Calculated properties

Formula	Symmetry	Case	Theory	Result	experiment
infinite-layer CuCaO$_2$	-	+1% (100) biaxial strain	PBEsol+DMFT	calculated E$_{gap}$ 0.00 eV	unstrained CuCaO2 (P4/mmm): band gap 1.5 eV
NiYSi	P4/nmm	-	GGA-PBEsol	bulk modulus K 106 GPa	-